Q: What does r2SCAN give for Rb2Bi2Ga2O7 in #164?
A: The gallium 4s occupation number per atom is 0.5, the barycentre of the filled part of the Ga 4s band referenced to the valence band edge Ev is -4.87 eV, the gallium 4p occupation number per atom is 0.8, the barycentre of the filled part of the Ga 4p band referenced to the valence band edge Ev is -2.65 eV, the oxygen 2p occupation number per atom is 5.0 and the barycentre of the filled part of the O 2p band referenced to the valence band edge Ev is -1.37 eV.

Q: What does r2SCAN+U+rVV10 give for RbAgMoCl6 in P312?
A: The rubidium 4p occupation number per atom is 6.0, the barycentre of the filled part of the Rb 4p band referenced to the valence band edge Ev is -9.62 eV, the silver 4d occupation number per atom is 9.9, the barycentre of the filled part of the Ag 4d band referenced to the valence band edge Ev is -1.69 eV, the molybdenum 4d occupation number per atom is 4.4 and the chlorine 3p occupation number per atom is 5.5.

Q: What does r2SCAN give for Sc5Ga3Al in #193?
A: The scandium 3d occupation number per atom is 1.9, the Sc 3d-band center vs. EF (occupied states) is -1.55 eV, the gallium 4s occupation number per atom is 1.3, the Ga 4s-band center vs. EF (occupied states) is -6.40 eV, the gallium 4p occupation number per atom is 2.6 and the Ga 4p-band center vs. EF (occupied states) is -1.99 eV.

Q: What does r2SCAN+U give for BaMoOF4 in #57?
A: The fluorine 2p occupation number per atom is 5.7 and the barycentre of the filled part of the F 2p band referenced to the valence band edge Ev is -4.52 eV.

Task: estimate the r2SCAN result for ordered Sc3.5In1.5N in #65.
Answer: nitrogen 2p occupation number per atom 4.2 and N 2p-band center vs. EF (occupied states) -4.45 eV

Q: What does r2SCAN+U+rVV10 give for KFeH4P4O14 in P-1?
A: The potassium 3p occupation number per atom is 6.0, the barycentre of the filled part of the K 3p band referenced to the valence band edge Ev is -10.58 eV, the iron 3d occupation number per atom is 5.6, the barycentre of the filled part of the Fe 3d band referenced to the valence band edge Ev is -5.43 eV, the hydrogen 1s occupation number per atom is 0.4 and the barycentre of the filled part of the H 1s band referenced to the valence band edge Ev is -7.57 eV.

Q: What does r2SCAN+rVV10 give for CeNBr in #129?
A: The bromine 4p occupation number per atom is 5.3 and the barycentre of the filled part of the Br 4p band referenced to the valence band edge Ev is -2.29 eV.

Q: What does r2SCAN+rVV10 give for C11H8Cl2CuN2O in #2?
A: The nitrogen 2p occupation number per atom is 3.6, the barycentre of the filled part of the N 2p band referenced to the valence band edge Ev is -5.48 eV, the hydrogen 1s occupation number per atom is 0.7, the barycentre of the filled part of the H 1s band referenced to the valence band edge Ev is -6.42 eV, the copper 3d occupation number per atom is 9.3 and the barycentre of the filled part of the Cu 3d band referenced to the valence band edge Ev is -2.14 eV.

Task: estimate the r2SCAN result for RhPtZnIn in #216.
Answer: rhodium 4d occupation number per atom 8.6, Rh 4d-band center vs. EF (occupied states) -2.47 eV, platinum 5d occupation number per atom 9.2, Pt 5d-band center vs. EF (occupied states) -3.81 eV, zinc 3d occupation number per atom 10 and Zn 3d-band center vs. EF (occupied states) -7.63 eV

Task: estimate the r2SCAN result for barium tin tetrafluoride in #166.
Answer: fluorine 2p occupation number per atom 5.7 and barycentre of the filled part of the F 2p band referenced to the valence band edge Ev -3.44 eV

Q: What does r2SCAN+rVV10 give for Bi3S4Cl in #12?
A: The bismuth 6s occupation number per atom is 2.0, the barycentre of the filled part of the Bi 6s band referenced to the valence band edge Ev is -10.22 eV, the bismuth 6p occupation number per atom is 2.1, the sulfur 3p occupation number per atom is 4.6, the barycentre of the filled part of the S 3p band referenced to the valence band edge Ev is -2.60 eV and the chlorine 3p occupation number per atom is 5.6.

Q: What does r2SCAN give for Ra2AuInO4 in #123?
A: The oxygen 2p occupation number per atom is 5.2 and the barycentre of the filled part of the O 2p band referenced to the valence band edge Ev is -1.97 eV.

Q: What does r2SCAN+rVV10 give for K3Na2SnP3 in #64?
A: The potassium 3p occupation number per atom is 6.0, the barycentre of the filled part of the K 3p band referenced to the valence band edge Ev is -14.39 eV, the tin 5s occupation number per atom is 1.3, the barycentre of the filled part of the Sn 5s band referenced to the valence band edge Ev is -7.61 eV, the tin 5p occupation number per atom is 2.4 and the phosphorus 3p occupation number per atom is 4.4.

Task: estimate the r2SCAN+rVV10 result for C18H11BrCl2N2O in #2.
Answer: nitrogen 2p occupation number per atom 3.8, barycentre of the filled part of the N 2p band referenced to the valence band edge Ev -5.36 eV, bromine 4p occupation number per atom 5.0, barycentre of the filled part of the Br 4p band referenced to the valence band edge Ev -3.56 eV, chlorine 3p occupation number per atom 5.1 and barycentre of the filled part of the Cl 3p band referenced to the valence band edge Ev -4.16 eV

Q: What does r2SCAN give for Sr2YPtO6 in #225?
A: The yttrium 4d occupation number per atom is 1.4, the Y 4d-band center vs. EF (occupied states) is -3.25 eV, the platinum 5d occupation number per atom is 7.2, the Pt 5d-band center vs. EF (occupied states) is -4.59 eV, the oxygen 2p occupation number per atom is 5.0 and the O 2p-band center vs. EF (occupied states) is -2.72 eV.

Task: estimate the r2SCAN+rVV10 result for K2C6O4Br2·2H2O in #14.
Answer: oxygen 2p occupation number per atom 4.8, barycentre of the filled part of the O 2p band referenced to the valence band edge Ev -4.12 eV, bromine 4p occupation number per atom 5.0 and barycentre of the filled part of the Br 4p band referenced to the valence band edge Ev -2.91 eV

Q: What does r2SCAN+rVV10 give for Rb2MnSnSe4 in #70?
A: The tin 5p occupation number per atom is 2.2, the selenium 4p occupation number per atom is 4.8 and the barycentre of the filled part of the Se 4p band referenced to the valence band edge Ev is -1.86 eV.

Task: estimate the r2SCAN+rVV10 result for Rb3K2NaBr6 in #12.
Answer: rubidium 4p occupation number per atom 6.0, barycentre of the filled part of the Rb 4p band referenced to the valence band edge Ev -8.81 eV, potassium 3p occupation number per atom 6.0, barycentre of the filled part of the K 3p band referenced to the valence band edge Ev -11.37 eV, bromine 4p occupation number per atom 5.8 and barycentre of the filled part of the Br 4p band referenced to the valence band edge Ev -0.50 eV

Q: What does r2SCAN+rVV10 give for C14H15N3O4 in #2?
A: The nitrogen 2p occupation number per atom is 3.4 and the barycentre of the filled part of the N 2p band referenced to the valence band edge Ev is -5.34 eV.

Task: estimate the r2SCAN result for Eu2H3Cl in P-3m1.
Answer: europium 5d occupation number per atom 1.3, barycentre of the filled part of the Eu 5d band referenced to the valence band edge Ev -5.23 eV, europium 4f occupation number per atom 6.9, barycentre of the filled part of the Eu 4f band referenced to the valence band edge Ev -0.90 eV, hydrogen 1s occupation number per atom 1.1 and barycentre of the filled part of the H 1s band referenced to the valence band edge Ev -5.01 eV

Task: estimate the r2SCAN result for Ba7Ca in Fm-3m.
Answer: barium 5p occupation number per atom 6.0 and Ba 5p-band center vs. EF (occupied states) -14.72 eV

Q: What does r2SCAN+rVV10 give for AgV4Te8 in #216?
A: The silver 4d occupation number per atom is 9.8, the Ag 4d-band center vs. EF (occupied states) is -4.52 eV, the vanadium 3d occupation number per atom is 3.8, the V 3d-band center vs. EF (occupied states) is -1.65 eV, the tellurium 5s occupation number per atom is 1.8 and the Te 5s-band center vs. EF (occupied states) is -11.15 eV.

Task: estimate the r2SCAN result for Sr3Lu2O6 in I4/mmm.
Answer: lutetium 5d occupation number per atom 1.4, barycentre of the filled part of the Lu 5d band referenced to the valence band edge Ev -2.39 eV, lutetium 4f occupation number per atom 14, barycentre of the filled part of the Lu 4f band referenced to the valence band edge Ev -1.46 eV, oxygen 2p occupation number per atom 5.1 and barycentre of the filled part of the O 2p band referenced to the valence band edge Ev -1.85 eV

Q: What does r2SCAN+U give for Ba2LaNpO6 in #14?
A: The barium 5p occupation number per atom is 5.9, the barycentre of the filled part of the Ba 5p band referenced to the valence band edge Ev is -12.13 eV, the lanthanum 5d occupation number per atom is 1.2, the barycentre of the filled part of the La 5d band referenced to the valence band edge Ev is -3.37 eV, the lanthanum 4f occupation number per atom is 0.3 and the barycentre of the filled part of the La 4f band referenced to the valence band edge Ev is -2.46 eV.

Task: estimate the r2SCAN result for Ca2AgAl in P21/m.
Answer: silver 4d occupation number per atom 9.8, Ag 4d-band center vs. EF (occupied states) -5.24 eV, aluminum 3p occupation number per atom 3.2 and Al 3p-band center vs. EF (occupied states) -1.41 eV

Task: estimate the r2SCAN result for ordered LaPd2Ga1.5Al0.5 in #115.
Answer: gallium 4s occupation number per atom 1.2, Ga 4s-band center vs. EF (occupied states) -6.61 eV, gallium 4p occupation number per atom 2.1, Ga 4p-band center vs. EF (occupied states) -2.64 eV, aluminum 3p occupation number per atom 2.0 and Al 3p-band center vs. EF (occupied states) -2.74 eV

Q: What does r2SCAN give for LaMgSn in #129?
A: The lanthanum 5d occupation number per atom is 2.3, the La 5d-band center vs. EF (occupied states) is -1.97 eV, the lanthanum 4f occupation number per atom is 0.1, the La 4f-band center vs. EF (occupied states) is -1.59 eV, the tin 5s occupation number per atom is 1.5 and the Sn 5s-band center vs. EF (occupied states) is -7.86 eV.

Q: What does r2SCAN+rVV10 give for Sr2HfTe4 in #55?
A: The hafnium 5d occupation number per atom is 2.6, the tellurium 5s occupation number per atom is 1.8, the barycentre of the filled part of the Te 5s band referenced to the valence band edge Ev is -10.64 eV, the tellurium 5p occupation number per atom is 5.0 and the barycentre of the filled part of the Te 5p band referenced to the valence band edge Ev is -2.22 eV.

Task: estimate the r2SCAN+rVV10 result for FrAt2 in #12.
Answer: astatine 6p occupation number per atom 5.4 and barycentre of the filled part of the At 6p band referenced to the valence band edge Ev -1.60 eV

Task: estimate the r2SCAN result for BaMgRhZn2 in #123.
Answer: barium 5p occupation number per atom 6.0, Ba 5p-band center vs. EF (occupied states) -14.21 eV, rhodium 4d occupation number per atom 9.0, Rh 4d-band center vs. EF (occupied states) -2.31 eV, zinc 3d occupation number per atom 10 and Zn 3d-band center vs. EF (occupied states) -6.95 eV

Q: What does r2SCAN give for ScNb5 in #65?
A: The scandium 3d occupation number per atom is 1.8, the Sc 3d-band center vs. EF (occupied states) is -1.42 eV, the niobium 4d occupation number per atom is 4.3 and the Nb 4d-band center vs. EF (occupied states) is -1.61 eV.

Task: estimate the r2SCAN result for EuPd2Ge in Pnma.
Answer: germanium 4s occupation number per atom 1.3, Ge 4s-band center vs. EF (occupied states) -9.05 eV, germanium 4p occupation number per atom 2.8 and Ge 4p-band center vs. EF (occupied states) -3.12 eV